First-principles data

formula & symmetry & system & method & remark & result \\
\hline
CaCu2O2 & No. 141 & Co replacing Cu, 25% Co doping & mBJ & - & total magnetization of the cell 2 μB; maximum site-projected spin moment 1.958 μB \\
NaScP2S6 & Fdd2 & Hf substituting for Sc, 1 in 4 & r²SCAN+D3(BJ)-ATM & - & total magnetization of the cell 1 μB; maximum site-projected spin moment 0.360 μB \\
Mg3RuO6 & No. 148 & Fe replacing Ru (site 2 of 2), 1-in-4 replacement & HISS & - & total magnetization of the cell 8 μB; maximum site-projected spin moment 3.003 μB \\
LiO & No. 12 & Mg replacing Li, 6.25% Mg doping & PBEsol+SOC & - & total magnetization of the cell 1 μB; maximum site-projected spin moment 0.400 μB; maximum absolute local orbital moment 0.002 μB \\
Cs2MoCl4Br2 & I4/mmm & Rb substituting for Cs, 1 in 8 & r2SCAN & - & total magnetization of the cell 8 μB; maximum site-projected spin moment 1.502 μB \\
Na2AcBiSe4 & No. 10 & neutral antisite Na on the Bi sublattice, periodic cell with 32 atoms & PBEsol & doubtful & total magnetization of the cell 0.236 μB; maximum site-projected spin moment 0.031 μB \\
Te4O9 & R-3 & Pd substituting for Te (6-fold site), 1 in 8 & rev-vdW-DF2 & - & total magnetization of the cell 1.995 μB; maximum site-projected spin moment 0.302 μB \\
InGa2Al5P8 & Pm & neutral P vacancy (site 6 of 8), 32-atom cell & PBEsol & doubtful: the moment doesn't fit the electron count, so bands are partly filled on this k-mesh & total magnetization of the cell 0.778 μB; maximum site-projected spin moment 0.065 μB \\
SrI4 & No. 2 & neutral I vacancy (next to 2 I and 1 Sr), periodic cell with 30 atoms & mTASK & - & total magnetization of the cell 1.006 μB; maximum site-projected spin moment 0.282 μB \\
ordered Cd0.2Hg0.8Te & No. 82 & Sb replacing Te (next to 4 Hg), 1-in-15 replacement & LDA & doubtful & total magnetization of the cell 0.000 μB; maximum site-projected spin moment 0.000 μB \\
MgCd2Zn3Te6 & Cm & neutral Cd vacancy (site 1 of 2), 36-atom cell & r2SCAN & doubtful: the moment doesn't fit the electron count, so bands are partly filled on this k-mesh & total magnetization of the cell 1.241 μB; maximum site-projected spin moment 0.155 μB \\
ilmenite CdSnO3 & No. 148 & Sc replacing Sn, 1-in-8 replacement & PBEsol & - & total magnetization of the cell 1 μB; maximum site-projected spin moment 0.100 μB \\
NpB6 & No. 123 & neutral Np vacancy, periodic cell with 28 atoms & BEEF-vdW & doubtful: the moment doesn't fit the electron count, so bands are partly filled on this k-mesh & total magnetization of the cell 4.314 μB; maximum site-projected spin moment 3.869 μB \\
Na4NpO5 & No. 87 & Cl replacing O (6-fold site), 1-in-15 replacement & PBEsol & - & total magnetization of the cell 4 μB; maximum site-projected spin moment 1.278 μB \\
GeS2 & No. 137 & Fe replacing Ge, 1-in-8 replacement & PBEsol+SOC & doubtful: the moment doesn't fit the electron count, so bands are partly filled on this k-mesh & total magnetization of the cell 3.682 μB; maximum site-projected spin moment 3.046 μB; maximum absolute local orbital moment 0.047 μB \\
ordered Cs0.5Rb0.5Cd0.5Hg0.5Sb & No. 156 & In replacing Hg, 1-in-4 replacement & LDA & doubtful & total magnetization of the cell 0.004 μB; maximum site-projected spin moment 0.000 μB \\
Al5As3Se3 & No. 6 & neutral interstitial As, periodic cell with 33 atoms & rVV10 & - & total magnetization of the cell 0.999 μB; maximum site-projected spin moment 0.233 μB \\
tetragonal AgGaS2 & - & Bi replacing Ag, 25% Bi doping & r2SCAN & doubtful: the moment doesn't fit the electron count, so bands are partly filled on this k-mesh & total magnetization of the cell 0.925 μB; maximum site-projected spin moment 0.303 μB \\
NiAl2O4 & No. 141 & Rh replacing Ni, 1-in-4 replacement & HSE06 & doubtful: the run may have ended in a false, metastable or unconverged electronic or spin state & total magnetization of the cell 7 μB; maximum site-projected spin moment 1.776 μB \\
CaAl2O4 & P21/m & Hg substituting for Al (site 2 of 2), 1 in 16 & r²SCAN+rVV10 & - & total magnetization of the cell 1 μB; maximum site-projected spin moment 0.261 μB \\
LaBiAl2O6 & No. 44 & Ti replacing Bi, 1-in-4 replacement & LDA & - & total magnetization of the cell 1 μB; maximum site-projected spin moment 0.963 μB \\
Bi2SSeI2 & - & Te replacing I (site 2 of 2) in a sheet, 1-in-12 replacement & r²SCAN+D3(BJ) & - & total magnetization of the cell 1 μB; maximum site-projected spin moment 0.392 μB \\
ScNi2AsO6 & No. 146 & Ti replacing Sc, 1-in-4 replacement & PBEsol & - & total magnetization of the cell 0.987 μB; maximum site-projected spin moment 1.430 μB \\
CsLiMnTe2 & I-4m2 & neutral Mn interstitial, 45-atom cell & AM05 & not the ground state & total magnetization of the cell 48 μB; maximum site-projected spin moment 4.575 μB \\
LiInPb2O6 & No. 146 & Hg replacing In, 1-in-4 replacement & PBEsol & - & total magnetization of the cell 1.074 μB; maximum site-projected spin moment 0.192 μB \\
Sc6InAlN8 & P-42m & neutral Sc vacancy (site 2 of 3), 32-atom cell & LAK & - & total magnetization of the cell 1 μB; maximum site-projected spin moment 0.162 μB \\
ordered CdS0.875Se0.125 & No. 25 & Mn replacing Cd (site 2 of 6), 1-in-16 replacement & r²SCAN+rVV10 & - & total magnetization of the cell 5 μB; maximum site-projected spin moment 4.352 μB \\
CaOF & No. 12 & N replacing O, 1-in-8 replacement & r²SCAN+D4 & - & total magnetization of the cell 1 μB; maximum site-projected spin moment 0.393 μB \\
HgO & No. 154 & Cu replacing Hg, 1-in-12 replacement & MGGAC & - & total magnetization of the cell 0.997 μB; maximum site-projected spin moment 0.688 μB \\
A-site-ordered perovskite CaCu3Mn4O12 & - & Fe replacing Mn, 25% Fe doping & PBEsol+U & - & total magnetization of the cell 16 μB; maximum site-projected spin moment 4.158 μB \\
3R-LaCuO2 & - & vanadium replacing Cu, 1-in-8 replacement & PBEsol & - & total magnetization of the cell 2 μB \\
RaThN2 & No. 194 & neutral N vacancy, periodic cell with 32 atoms & r2SCAN & doubtful & total magnetization of the cell 0.291 μB; maximum site-projected spin moment 0.026 μB \\